Simulation summary

At the r2SCAN+rVV10 level, a substrate-free HfO2 film 6 cation layers thick, cut parallel to the (001) plane of the monoclinic P21/c crystal (2×1 cell, bare, doped with 1 La for Hf and 1 interstitial H per 53 Å² cell, dopants in the middle layers) (remark: not checked against measurements) shows a mean doping-induced bond-vector change in cation layer 1 from the surface, averaged over both faces of 0.07 angstrom, a mean doping-induced bond-vector change in cation layer 2 from the surface, averaged over both faces of 0.12 angstrom and a mean doping-induced bond-vector change in cation layer 3 from the surface, averaged over both faces of 0.19 angstrom.